DFT results

With DFT (r2SCAN), we obtain for the perfect dislocation of 60° character in AlP (space group F4̄3m) (Burgers vector 1/2⟨110⟩, line along ⟨110⟩, glide plane (111), core structure: glide set, with a 5/7 ring and a single period, dipole array with cores 19 Å apart) (remark: not checked against measurements) a shortest Al-P bond length at the Al core of 2.29 Å, a longest Al–P bond length in the Al dislocation core of 2.55 Å and a d_Al-Al (Al core) of 2.52 Å.